{"formula": "pristine amorphous HfO2", "case": "(1-ethyl-1,4-cyclohexadiene)(ethylbenzene)ruthenium adsorbed, 1.19 nm² supercell", "xc": "r2SCAN+rVV10", "remark": "one patch of a glass that a learned potential made", "supercell dipole moment change due to adsorption, positive when the positive end points to the vacuum [e Å]": 0.79, "zero-point correction to the adsorption energy, ΔE_ZPE [eV]": 0.02, "harmonic adsorption entropy at 250 °C and 1 bar [J/(mol K)]": -205}